{"formula": "the product complex of the gas-phase ligand exchange AlHF2 + AlH3 → AlH2F + AlH2F", "case": "singlet", "xc": "ωB97X-D3(BJ)", "Al–F separation for the bond created by the reaction [Å]": 1.83, "Mayer bond order of the Al–F bond formed in the reaction": 0.57}
{"formula": "an intermediate of the gas-phase ligand exchange AlF3 + BBr3 → AlBrF2 + BBr2F", "case": "singlet, with both the old and the new bonds", "xc": "ωB97X-D3(BJ)", "length of the Al–F bond that is cleaved in the reaction [Å]": 1.83, "Al-F Mayer bond order (bond broken by the reaction)": 0.58, "length of the B–Br bond that is cleaved in the reaction [Å]": 2.21, "B-Br Mayer bond order (bond broken by the reaction)": 0.69, "Al–Br separation for the bond created by the reaction [Å]": 2.35, "Mayer bond order of the Al–Br bond formed in the reaction": 0.80}
{"formula": "association complex formed by PtF6 and Al(CH3)2Cl in the gas phase before they exchange ligands to yield PtClF5 and Al(CH3)2F", "case": "triplet", "xc": "ωB97X-D3(BJ)", "Al–F separation for the bond created by the reaction [Å]": 1.84, "Mayer bond order of the Al–F bond formed in the reaction": 0.60}
{"formula": "association complex formed by IrHF5 and AlH3 in the gas phase before they exchange ligands to yield IrH2F4 and AlH2F", "case": "quartet", "xc": "ωB97X-D3(BJ)", "Al–F separation for the bond created by the reaction [Å]": 1.78, "Mayer bond order of the Al–F bond formed in the reaction": 0.72}